At the r2SCAN+rVV10//rev-vdW-DF2 level, MoH2Cp2 adsorbed on Mo/N-terminated β-Mo2N(001) (remark: the same calculation in rev-vdW-DF2 missed its lab check on binding energies) shows a harmonic free energy of adsorption at 10 Pa and 200 °C of -2.94 eV, a harmonic free energy of adsorption at 10 Pa and 300 °C of -2.64 eV and a harmonic free energy of adsorption at 10 Pa and 400 °C of -2.35 eV. According to RPBE//rev-vdW-DF2, SiF2 adsorbed on Si-terminated NiSi2(111) (remark: the same calculation in rev-vdW-DF2 missed its lab check on binding energies) has a harmonic free energy of adsorption at 10 Pa and 200 °C of 0.21 eV, a harmonic free energy of adsorption at 10 Pa and 300 °C of 0.46 eV and a harmonic free energy of adsorption at 10 Pa and 400 °C of 0.71 eV. According to optB88-vdW//rev-vdW-DF2, WCl3 adsorbed on Si-terminated tetragonal WSi2(112) (remark: the same calculation in rev-vdW-DF2 missed its lab check on binding energies) has a harmonic free energy of adsorption at 10 Pa and 200 °C of -3.69 eV, a harmonic free energy of adsorption at 10 Pa and 300 °C of -3.41 eV and a harmonic free energy of adsorption at 10 Pa and 400 °C of -3.12 eV. According to r2SCAN+rVV10//rev-vdW-DF2, the cyclic adsorbate cyclo[CH2CH2CH2CHCH] on a Mo(110) slab (remark: the same calculation in rev-vdW-DF2 missed its lab check on binding energies) has a harmonic free energy of adsorption at 10 Pa and 200 °C of -0.80 eV, a harmonic free energy of adsorption at 10 Pa and 300 °C of -0.52 eV and a harmonic free energy of adsorption at 10 Pa and 400 °C of -0.24 eV.